Crystal & Symmetry & System & Functional & Aluminum-27 nuclear quadrupole coupling eQV_zz/h [MHz] & Asymmetry of the EFG tensor & Spin-up minus spin-down electron count in the atom's Voronoi cell [electrons] & s-orbital spin population in the atom's PAW sphere [electrons] & Integrated p spin density inside the atomic PAW sphere [electrons] & d-projected spin magnetization within the atom's PAW sphere [electrons] \\
\hline
wurtzite AlN & No. 186 & Ca(Al)–Ca(Al), charge -1, spin 1/2, about Cs symmetry, nucleus: Al with 4 N at 1.84 to 1.89 Å, 1.84 Å from the atom with the most spin, mean of 2 alike & HSE06 hybrid DFT & 4.35 & 0.57 & -0.002 & -0.003 & -0.007 & 0.004 \\